Compound	System	Functional	Remark	log10 k (s⁻¹) for barrier crossing from the adsorbed state, 100 °C	log10 k (s⁻¹) for barrier crossing from the adsorbed state, 200 °C	log10 k (s⁻¹) for barrier crossing from the adsorbed state, 300 °C	log10 k (s⁻¹) for barrier crossing from the adsorbed state, 400 °C
4H-SiC(0001), with one OH on each top Si atom	reaction O-H* + Hf(NMe2)4 → O-Hf(NMe2)3* + HNMe2 (first ligand exchange), periodic surface cell, 0.98 nm²	transition-state theory on r²SCAN+rVV10	this method missed its lab check on barriers; a barrierless path may exist; a lower path may exist; on the hexagonally stacked one of this polytype's two terraces	11.5	11.8	12.0	12.1